{"formula": "(111)B-oriented InAs with a clean 2×2 surface", "case": "reaction Al(CH3)3(g) → Al(CH3)2* + CH3* (dissociative adsorption) at two atoms of one trimer (bare As and bare As), periodic surface cell, 1.92 nm²", "xc": "ωB97M-V//r2SCAN+rVV10", "remark": "not checked against measurements", "adsorption energy before reaction (negative if bound) [eV]": -0.74, "reaction energy (from the separated reactants to the product, at the best site found) [eV]": -1.08}
{"formula": "a-Al2SiO5", "case": "reaction Al-O + HCl → Al-Cl + H-O of one molecule with one Al-O bond, for one 1.81 Å Al–O linkage taken as typical, its attacked Al having 4 bonds to O and its outgoing O having 1 to Si and 2 to Al, at 112° and 122° to the linkage", "xc": "rev-vdW-DF2 on r2SCAN+rVV10 geometries", "remark": "not checked against measurements; a learned potential made the glass; other bonds change too; the search is unsure in glasses with a metal", "energy of the molecule beside the bond before it reacts (relative to the free gas and the empty glass) [eV]": -0.09}